HISS predicts that a neutral As vacancy (next to 1 B and 3 Ga) in GaBAs2 (P3m1) (36-atom cell) (remark: doubtful) has a net spin magnetization integrated over the cell of 1 μ_B.
rev-vdW-DF2 gives a sheet of CaPS3 (C2/m) (1 layer) a cleaving energy of 0.23 J/m².
DFT-PBEsol gives Sn substituting for Nb in Ta4NbW5 (P4/mmm) (1 in 4) a density of states within about 0.4 eV of the Fermi energy of 0.730 states/eV per atom.
AM05 gives Ti substituting for Nb (Ti_Nb) in Ba2BiNbO6 (I4/m) (1 in every 4 substituted) (remark: doubtful: it includes the strain energy of another functional's geometry) a substitutional energy of 0.74 eV.
MACE-MPA-0 (machine-learned potential) predicts that IrNi5 (P-62m) has a lowest Γ-point phonon frequency excluding acoustic modes (imaginary reported as negative) of 125.8 1/cm.
HSE03 gives a neutral vacant Te site (Va_Te) (site 3 of 4) in Hf3Zr2S6Te4 (P1) (periodic cell with 30 atoms) a density of states within about 0.4 eV of the Fermi energy of 0.344 states/eV per atom.
r2SCAN+SOC gives the (101) surface plane of Hf4InSn (P4/mcc) (d_slab = 8.6 Å) a density of states within about 0.2 eV of the Fermi energy of 0.752 states/eV per atom.
vdW-DF3-opt2 gives WCo (P63/mmc) a density of states within about 0.4 eV of the Fermi energy of 0.927 states/eV per atom.